Compound & Case & Functional & Result \\
\hline
gaseous Te(OH)2 & - & PBE0-D3(BJ) & Te-O internuclear separation (center-ligand) 1.949 Å; q(Te) of the central atom, IAO 0.84 e; QTAIM charge on the central Te 1.11 e \\
gaseous Te(OH)⁻ & singlet, anion of: hydroxotellurium & ωB97X-D3(BJ) & Te–O interatomic distance 2.059 Å \\
gaseous TeO2Cl2 & name: dichlorodioxotellurium & ωB97X-D3(BJ) & Te–O distance (center to ligand) 1.761 Å; Te–Cl distance (center to ligand) 2.275 Å; angle Cl-Te-Cl 98 °; chlorine–tellurium–oxygen angle 108 °; angle O-Te-O 124 ° \\
gaseous Te(OEt)2⁻ & doublet, anion of: diethoxotellurium & ωB97X-D3(BJ) & Te–O distance (center to ligand) 2.138 Å; angle O-Te-O 180 ° \\
gaseous TeOF2⁺ & doublet, cation of: difluorooxotellurium & ωB97X-D3(BJ) & Te–O interatomic distance 1.892 Å; Te–F distance (center to ligand) 1.819 Å; angle F-Te-F 93 °; fluorine–tellurium–oxygen angle 97 ° \\